DFT results

rev-vdW-DF2//r2SCAN+rVV10 gives the reaction S-H* + InMe3 → S-InMe2* + CH4 (first ligand exchange) on SH/H-terminated Ge(100)-(2×1), one of each per dimer, with all SH groups on the same side of the dimer row (1.28 nm² cell) (remark: not checked against measurements) an adsorption energy before reaction (negative if bound) of -0.62 eV, a reaction energy (from the separated reactants to the separated products) of -2.01 eV, a reaction energy (from the separated reactants to the adsorbed products, before desorption) of -2.16 eV and a desorption energy of the gaseous product of 0.15 eV. r2SCAN+rVV10 gives the reaction O-VCl3* + H2O → O-VCl2(OH)* + HCl (co-reactant's ligand exchange; following O-H* + VCl4 → O-VCl3* + HCl; the grafted V is bonded to one O and one OH of the surface) on hydroxylated (101) surface of α-cristobalite SiO₂, 4.9 OH nm⁻², all single silanols (1.63 nm² cell) (remark: not checked against measurements) an adsorption energy before reaction (negative if bound) of -1.06 eV, a reaction energy (from the separated reactants to the separated products) of 0.12 eV, a reaction energy (from the separated reactants to the separated products, at the best site found) of 0.01 eV, a reaction energy (from the separated reactants to the adsorbed products, before desorption) of -0.37 eV and a desorption energy of the gaseous product of 0.48 eV. RPBE//r2SCAN+rVV10 gives the etch step COF2(g) → COF (on 1 P) + F (on 1 In) (COF2 breaking its C-F bond) on bare (110) facet of InP (1.47 nm² cell) (remark: not checked against measurements; the adsorbed state is a chemically bound adduct; the path starts from an adduct) an adsorption energy before reaction (negative if bound) of 0.08 eV. r2SCAN+rVV10 predicts that the etch step (*C)2(*CH)CH + H2O(g) → (*C)2(*CH)C(OH) + H2(g) (H2O replacing H) on C(100)-(2×1):H diamond with one H per dimer C (1.01 nm² cell) (remark: not checked against measurements) has an adsorption energy before reaction (negative if bound) of -0.13 eV, a reaction energy (from the separated reactants to the separated products) of 0.78 eV, a reaction energy (from the separated reactants to the adsorbed products, before desorption) of 0.72 eV and a desorption energy of the gaseous product of 0.06 eV. rev-vdW-DF2//r2SCAN+rVV10 gives the etch step (*N)3Si(NH2) + HF(g) → (*N)3SiF + NH3(g) (HF replacing NH2, with a neighbouring group of the surface as the proton's relay) on a-Si₃N₄ (NH₂ areal density = 4.3 nm⁻², NH areal density = 4.3 nm⁻²) (at the Si that starts bonded to N at 1.73, N at 1.73, N at 1.79 and N at 1.79 Å, whose 1.73 Å bond breaks, 1.16 nm² cell) (remark: not checked against measurements; one patch of a glass that a learned potential made; one site of one small amorphous model; the surface is metastable, as it has a lower form) an adsorption energy before reaction (negative if bound) of -0.97 eV. RPBE//r2SCAN+rVV10 predicts that the reaction Si-H* + TaCl5 → Si-Cl* + TaHCl4 (ligand's swap with surface hydrogen) on Si(100)-(2×1) with a monolayer of hydrogen (one H on every dimerized Si) (1.18 nm² cell) (remark: not checked against measurements) has an adsorption energy before reaction (negative if bound) of 0.40 eV, a reaction energy (from the separated reactants to the separated products) of 0.36 eV, a reaction energy (from the separated reactants to the adsorbed products, before desorption) of 0.96 eV and a desorption energy of the gaseous product of -0.60 eV. rev-vdW-DF2//r2SCAN+rVV10 gives the reaction NH3 → NH2* + H* (dissociative adsorption) on bare Ag(111) (1.15 nm² cell) (remark: not checked against measurements) an adsorption energy before reaction (negative if bound) of -0.49 eV, a reaction energy (from the separated reactants to the product) of 0.99 eV and a reaction energy (from the separated reactants to the product, at the best site found) of 0.86 eV. ωB97M-V//r2SCAN+rVV10 gives the ligand transfer F* + GeCl4 → Cl* + GeFCl3, which hands Cl to a top Al atom (originally bonded to 2 O and 2 F) on non-crystalline Al₂O₃ with 7.2 F atoms per square nanometre (1.11 nm² cell) (remark: not checked against measurements; one patch of a glass that a learned potential made; the surface is metastable, as it has a lower form) an adsorption energy before reaction (negative if bound) of -0.63 eV, a reaction energy (from the separated reactants to the separated products) of 0.30 eV, a reaction energy (from the separated reactants to the adsorbed products, before desorption) of -0.08 eV and a desorption energy of the gaseous product of 0.39 eV. rev-vdW-DF2//r2SCAN+rVV10 gives the reaction O-H* + Si3H8 → O-SiH2(SiH3)* + SiH4 (first ligand exchange) on hydroxylated monoclinic HfO₂ (1̄11) with terminal and bridging OH densities of 2.3 and 2.3 nm⁻² respectively (1.31 nm² cell) (remark: not checked against measurements) an adsorption energy before reaction (negative if bound) of -0.76 eV, a reaction energy (from the separated reactants to the separated products) of -1.23 eV, a reaction energy (from the separated reactants to the adsorbed products, before desorption) of -1.63 eV and a desorption energy of the gaseous product of 0.41 eV. ωB97M-V//r2SCAN+rVV10 gives the reaction O-H* + ZnEt2 → O-ZnEt* + C2H6 (first ligand exchange) on hydroxylated wurtzite ZnO(101̄0) with 3.0 terminal OH, 3.0 bridging OH and 3.0 H₂O per nm² (1.34 nm² cell) (remark: not checked against measurements) an adsorption energy before reaction (negative if bound) of -0.79 eV, a reaction energy (from the separated reactants to the separated products) of -1.57 eV, a reaction energy (from the separated reactants to the separated products, at the best site found) of -1.77 eV, a reaction energy (from the separated reactants to the adsorbed products, before desorption) of -1.87 eV and a desorption energy of the gaseous product of 0.30 eV. rev-vdW-DF2//r2SCAN+rVV10 predicts that the ligand transfer F* + SiHCl(CH3)2 → Cl* + SiHF(CH3)2, which hands Cl to a top Ga atom (originally bonded to 6 F) on sixfold-coordinated site on GaF₃(011̄2) (2.01 nm² cell) (remark: not checked against measurements) has an adsorption energy before reaction (negative if bound) of -1.03 eV, a reaction energy (from the separated reactants to the separated products) of -0.60 eV, a reaction energy (from the separated reactants to the adsorbed products, before desorption) of -1.68 eV and a desorption energy of the gaseous product of 1.08 eV. r2SCAN+rVV10 predicts that the reaction AsH2C(CH3)3(g) + Cl* → AsHC(CH3)3* + HCl(g) (exchange with a surface group; the molecule's H atom bonds to the surface group's Cl atom, and the rest of the molecule stays on the surface) at a surface Ga atom on otherwise bare GaSb(110) (a neighbouring Sb bears H, 1.58 nm² cell) (remark: not checked against measurements) has an adsorption energy before reaction (negative if bound) of -1.20 eV, a reaction energy (from the separated reactants to the separated products) of 0.46 eV, a reaction energy (from the separated reactants to the adsorbed products, before desorption) of -0.07 eV and a desorption energy of the gaseous product of 0.53 eV.